hexagonal GaN, Mn_Ga-F_i, charge -1, spin 2, about Cs symmetry, nucleus: Ga with 4 N at 1.89 to 1.96 Å, 3.23 Å from the atom with the most spin, mean of 2 alike by DFT-HSE06 => ⁶⁹Ga quadrupole coupling constant -11.4 MHz, EFG asymmetry (Vxx − Vyy)/Vzz 0.23, N↑ − N↓ in the atom's Voronoi cell 0.006 electrons, atomic s spin population ρs (PAW sphere) 0.002 electrons, l = 1 component of the spin population in the atom's PAW sphere 0.003 electrons, d contribution to the site's PAW-sphere spin magnetisation 0.002 electrons